formula  symmetry  case  theory  remark  result
β-Ga2O3 film (C2/m phase, (-201) orientation, free-standing, 6 cation layers)  -  indices based on a 12.2 × 3.0 × 5.8 Å unit cell, 2×1 supercell, coverage of 6 H2O per 45 Å² on each side  r2SCAN+rVV10  not checked against measurements  spacing between cation layers 1 and 2 (counted from the surface, mean of both faces) 1.817 Å; spacing between cation layers 2 and 3 (counted from the surface, mean of both faces) 2.881 Å; spacing between cation layers 3 and 4 (counted from the surface, mean of both faces) 1.828 Å
bare RuAl(110)  -  C atom (bonded to H, 2 C and Ru; one of 4 alike) of intact adsorbed (benzene)(1,3-cyclohexadiene)ruthenium, coverage 1.00 per nm²  RPBE ΔSCF on r2SCAN+rVV10 geometries  its lab check passed, but had no case like this; partly dissociated, with a bond stretched by over 18%; at best metastable, as a reacted form is lower  core-level C 1s binding energy (from the Fermi level, calibrated to one measured line) 284.35 eV
otherwise clean 2×1 surface of fully strained Si0.5Ge0.5(001) on Si, in-plane strain −2.0%  -  reaction H* + H* → H2(g) (recombinative desorption) at neighbouring atoms of two dimers in one row (Si-H and Ge-H), 2.36 nm² surface cell  r2SCAN+rVV10  this method missed its lab check on barriers; a higher saddle may lie on the way; one random arrangement of the alloy  activation barrier 2.36 eV; reverse barrier (from the adsorbed products) 0.80 eV
hydrogen-covered Si(001)-(2×1) surface, apart from the reaction site, with one gallium atom in the nearest equivalent top-layer site that has no bond to the reaction site  -  reaction SiHCl3(g) → SiHCl2* + Cl* (dissociative adsorption) at the two atoms of one dimer (bare Si and bare Si), Ga left uncapped by H, simulation cell 2.36 nm² in area  transition-state theory on rev-vdW-DF2//r2SCAN+rVV10  r2SCAN+rVV10 missed its lab check on barriers  log10 of the rate of crossing the barrier in s⁻¹ (from the gas at 1 Torr, per free site, 400 °C) 2.3; log10 of the rate of crossing the barrier in s⁻¹ (from the gas at 1 Torr, per free site, 600 °C) 2.1; log10 of the rate of crossing the barrier in s⁻¹ (from the gas at 1 Torr, per free site, 800 °C) 2.0; log10 of the rate of crossing the barrier in s⁻¹ (from the gas at 1 Torr, per free site, 1000 °C) 2.0; log10 of the rate constant of crossing the barrier in s⁻¹ (from the adsorbed state, 400 °C) 10.3; log10 of the rate constant of crossing the barrier in s⁻¹ (from the adsorbed state, 600 °C) 10.6
Al:ZrO2 in the antipolar Pbca phase, 18.8 cation% Al, with compensating V_O on 4.69% of O sites  -  no applied stress, one SQS realization with cell contents Zr26Al6O61  r2SCAN  not checked against measurements; the polar phase is strongly distorted  energy relative to the polar Pca21 phase -6.1 meV per formula unit
wurtzite AlN  -  Si_N defect  r2SCAN  this charge state isn't settled  Bader charge of the Si atom (defect charge +2) -1.13 e
alpha-quartz SiO2  P3_221, trigonal  F_O-Zr_Si, charge +1, atom: F with 1 Si at 1.59 Å, part of the defect  r2SCAN  -  Bader charge of F (ground state) -0.84 e
gaseous Al(tBu)  -  name: (tert-butyl)aluminium  ωB97M-V//ωB97X-D3(BJ)  -  vertical ionization energy 7.19 eV; adiabatic ionization energy 6.91 eV
MoSi2  I4/mmm  Ru migration by the vacancy mechanism, on Mo's site, paired with a vacancy of Mo  optB86b-vdW on r2SCAN geometries  not checked against measurements; may not be converged with the cell's size  solute-vacancy binding energy (positive if they attract) 0.22 eV
gas-phase dissociative ionization e⁻ + SiH3(NsBu2) → SiH2(NsBu2)⁺ + H + 2 e⁻  -  -  ωB97M-V//ωB97X-D3(BJ)  not checked against measurements  thermochemical threshold energy at 0 K 9.65 eV
InGaZnO4 in the amorphous phase  -  O atom (bonded to 1 In, 1 Ga and 1 Zn; 3.66 Å from the defect) at an O vacancy (charge 0; the missing O was bonded to 2 Ga and 2 Zn; nearest metals Ga at 1.4 Å, Zn at 1.6 Å, Zn at 2.3 Å, Ga at 2.4 Å and Zn at 3.5 Å)  HSE06 on r2SCAN geometries  such values missed their lab check; a learned potential made the glass  quadrupole coupling C_Q of ¹⁷O 5.16 MHz
beta-Si3N4  P63/m  Fe on Si's site, charge -2, spin 2, about Cs symmetry, nucleus: Si with 4 N at 1.66 to 1.76 Å, 3.14 Å from the atom with the most spin, mean of 2 alike  PBEsol on HSE06 geometries  -  net spin on the atom (in its Voronoi cell) 0.016 electrons
gaseous CCl  -  name: chloromethylidyne radical  ωB97M-V without VV10//ωB97X-D3(BJ)  -  dipole moment 1.52 D
reaction Ti(CH3CH(CH3)O)(NH)* → Ti(CH3CH(CH3)O)* + NH* on N/Ti-terminated TiN(100)  -  -  harmonic transition-state theory on r2SCAN+rVV10//rev-vdW-DF2  the same calculation in rev-vdW-DF2 missed its lab check on barriers  log10 of the forward rate constant in s⁻¹ (200 °C) -16.6; log10 of the forward rate constant in s⁻¹ (300 °C) -11.3; log10 of the forward rate constant in s⁻¹ (400 °C) -7.6; log10 of the backward rate constant in s⁻¹ (300 °C, per site at unit coverages) 9.1
otherwise Cl-passivated Ge(001)-2×1 surface  -  reaction AsH3(g) → AsH2* + H* (dissociative adsorption) at the two atoms of one dimer (bare Ge and bare Ge), 2.56 nm² surface cell  RPBE//r2SCAN+rVV10  r2SCAN+rVV10 missed its lab check on barriers  activation barrier (from the adsorbed state) 0.86 eV; transition-state energy (relative to the separated reactants) 0.31 eV; reverse barrier 1.37 eV
Si4O5N2/Si(001)  -  Si atom (bonded to 2 O at 1.62 to 1.63 Å, 1 N at 1.72 Å and 1 S at 2.12 Å; bonded to the added S; 5.2 Å into the amorphous Si4O5N2 from the interface) at an N dangling bond (backed by two Si) with S in place of the N (charge 0; 4.8 Å into the amorphous Si4O5N2 from the interface) in a stack  PBEsol ΔSCF on HSE06 geometries  atoms' shifts narrowly missed their lab check; one small model of the interface; the frozen core made Si's shifts 12% too large in test molecules; includes this model's interface dipole  core-level Si 2p binding-energy shift (relative to the mean line inside the Si without the defect) 3.08 eV; initial-state part of the Si 2p shift (relative to the mean line inside the Si without the defect) 1.45 eV; final-state (screening) part of the Si 2p shift (relative to the mean line inside the Si without the defect) 1.63 eV
amorphous TiO2 with 4.1 OH/nm²  -  reaction C3H9OSi* + H2 → C3H10OSi + H* at a full inhibitor layer of (dimethylamino)trimethylsilane (bound by SiMe3(NMe2) + H* → SiC3H9* + C2H7N; 3.4 per nm²), 1.46 nm² slab cell, gas phase at 10 Pa  transition-state theory on optB88-vdW//r2SCAN+rVV10  r2SCAN+rVV10 missed its lab check on layers' densities and losses; one patch of a glass that a learned potential made  log10 of the net rate per site in s⁻¹, ignoring competing reactions (150 °C) -20.7; log10 of the net rate per site in s⁻¹, ignoring competing reactions (250 °C) -15.3; log10 of the net rate per site in s⁻¹, ignoring competing reactions (350 °C) -11.9; log10 of the net rate per site in s⁻¹, ignoring competing reactions (450 °C) -9.7
MoO(OH)Cl2 adsorbed on Si-terminated Mo5Si3(110)  -  -  rev-vdW-DF2  a bond is so stretched that an adsorbate may be little more than its pieces; some starts fell apart, so it may be short-lived  shortest bond from adsorbate Mo to surface Si 2.45 Å; shortest bond from adsorbate Mo to surface Mo 2.87 Å; shortest bond from adsorbate Cl to surface Mo 2.49 Å; shortest bond from adsorbate O to surface Si 1.75 Å; shortest bond from adsorbate O to surface Mo 1.99 Å; Mo-Cl bond length within the adsorbate 2.33 Å
gas-phase ion-pair process e⁻ + Co(CO)(NO)(N2) → Co(CO)(N2)⁺ + NO⁻ + e⁻  -  -  B2GP-PLYP-D3(BJ)//ωB97X-D3(BJ)  not checked against measurements  thermochemical threshold energy at 0 K 7.96 eV
splitting of chemisorbed CH3F into adsorbed CH3 and a fluorine adatom on Si-terminated NiSi2(111)  -  -  harmonic transition-state theory on rev-vdW-DF2  this method missed its lab check on barriers; a structure isn't fully relaxed  log10 of the forward rate constant in s⁻¹ (200 °C) 5.9; log10 of the forward rate constant in s⁻¹ (300 °C) 7.0; log10 of the forward rate constant in s⁻¹ (400 °C) 7.8; log10 of the backward rate constant in s⁻¹ (300 °C, per site at unit coverages) -15.0; log10 of the reaction probability per collision from the gas (300 °C) -5.5
NH3 on Ir(111) with 1.9 preadsorbed MeCp ligands per nm²  -  surface cell area 1.61 nm²  rev-vdW-DF2  this method missed its lab check on clean surfaces  adsorption energy (negative if bound) -0.81 eV
InAl7N8  Cm, monoclinic  Zn_In defect, atomically ordered alloy  r2SCAN  -  distance from the Zn atom to its nearest neighbour, N (charge 0) 1.96 Å; displacement of the Zn atom from the lattice site (charge 0) 0.08 Å; distance from the Zn atom to its nearest neighbour, N (charge -1) 2.01 Å; displacement of the Zn atom from the lattice site (charge -1) 0.01 Å
gas-phase dissociation GeMe3(SMe) → GeMe3 + SMe  -  -  r2SCAN-D4//ωB97X-D3(BJ)  not checked against measurements  bond dissociation energy at 0 K 3.24 eV
gas-phase dissociative ionization e⁻ + MePO3H2 → CH3P(O)OH⁺ + OH + 2 e⁻  -  parent molecule: methylphosphonic acid  r2SCAN-D4//ωB97X-D3(BJ)  not checked against measurements  thermochemical threshold energy at 0 K 12.47 eV
4H-SiC  P63mc  F on C's site next to P on Si's site, 4H polytype, charge +1, spin 1/2, on the hexagonal site of Si and the quasi-cubic site of C, about C1 symmetry, nucleus: Si with 4 C at 1.88 to 1.90 Å, 2.96 Å from the atom with the most spin  DD-PBE0 on HSE06 geometries  the isotropic part lacks core polarization  isotropic ²⁹Si hyperfine coupling a -23.3 MHz; axial ²⁹Si hyperfine coupling b (A∥ = a + 2b) -1.91 MHz
non-crystalline In-Ga oxide of metal composition In:Ga = 3:1  -  O atom (bonded to 3 In and 1 Ga; 2.93 Å from the defect) at an O vacancy holding one H (charge +1; as H on metal; the missing O was bonded to 2 In and 1 Ga; nearest metals Ga at 1.8 Å, In at 2.6 Å, In at 2.6 Å, Ga at 2.9 Å and In at 3.6 Å)  HSE06 on r2SCAN geometries  such values missed their lab check; a learned potential made the glass  quadrupole coupling C_Q of ¹⁷O 5.10 MHz
the reaction cyclo[C(CH2CH3)CH2CH2CH2CHCH]* → cyclo[C(CH2CH3)CH2CH2CHCHCH]* + H* on Ru(0001)  -  -  RPBE//rev-vdW-DF2  -  activation barrier from the adsorbed reactant 0.46 eV
an SnS-type monolayer of GeSe  -  uniform polarization reversal at fixed lattice, at the transition state  r2SCAN+rVV10  not checked against measurements  shortest Ge-Se distance (Ge with 5 neighbors) 2.47 Å; longest Ge-Se distance (Ge with 5 neighbors) 3.39 Å
polar o-phase (Pca21) Hf0.5Zr0.5O2 (100) film with 6 layers of metal ions and vacuum on both sides  -  polar axis c, Hf and Zr in alternate planes, 1×2 cell, bare, doped with 2 Gd for Hf and 1 O vacancy per 51 Å² cell, dopants in the second cation layer at the face with the lower vacuum level before doping  r2SCAN+rVV10  not checked against measurements; the doped film is only metastable  mean effective coordination number of Gd 5.95; mean bond length of Gd 2.262 Å; mean Bader charge of Gd 2.08 e; shortest distance from Gd to Gd 3.66 Å; shortest distance from Gd to O vacancy 1.97 Å; mean change in the bond vectors far from the dopants 0.02 Å
molecular H2 trapped interstitially in an amorphous In/Ga/Zn oxide, In:Ga:Zn = 5:1:6  -  -  HISS  a learned potential made the glass; not checked against measurements  standard deviation over sites beside voids of the lowest single-hop barrier (charge 0, from H2 to one H on metal and a hydroxyl) 0.25 eV; standard deviation over sites beside voids of the lowest single-hop barrier (charge 0, H2 moves to another place) 0.37 eV
WSi2(110)/O/WSi2(110) contact (C11b leads, 7.1 O atoms/nm²)  -  stacking from bottom to top, close-packed rows parallel  r2SCAN  an idealized interface; a lower structure may exist  net Bader charge per area of the O -11.5 e/nm²
amorphous In-Ga oxide (In:Ga = 1:2)  -  Ga atom (bonded to 4 O; 3.75 Å from the defect) at interstitial H (charge -1; as a hydroxyl; nearest metals In at 2.4 Å, In at 2.7 Å, In at 2.7 Å, In at 2.8 Å and In at 3.0 Å)  LAK on r2SCAN geometries  such values missed their lab check; a learned potential made the glass; it may ionize in a larger cell; metals trap two of the electrons, and in HSE06 such forms are almost never as stable as charge +1; includes a lasting rearrangement of the glass  quadrupole coupling C_Q of ⁷¹Ga 14.6 MHz